DFT results

C12H8Br2CoN4 [Pnnm] by r²SCAN+rVV10 => effective DOS Nv (T = 300 K) 1e+20 cm^-3, spacing between the uppermost valence band and the next one of like spin 0.00 eV, energy distance to the opposite-spin VBM 0.11 eV
HfZn4 [Imma] by r²SCAN => width of the energy range where the principal components of Re ε differ in sign 0.00 eV, mean imaginary dielectric constant ε₂ due to interband transitions at wavelengths of 800 to 2500 nm 34
AuGe2 [Pnnm] by r²SCAN => reflectivity at 450 nm 66 %, reflectivity at 550 nm 60 %, reflectivity at 633 nm 59 %, reflectivity at 650 nm 59 %
Mg3Ni2Si [Fd-3m] by r²SCAN => C_abs/V of a small sphere in water (400–700 nm) 14 μm²/μm³, C_abs/V of a small sphere in water (700–1350 nm) 4.1 μm²/μm³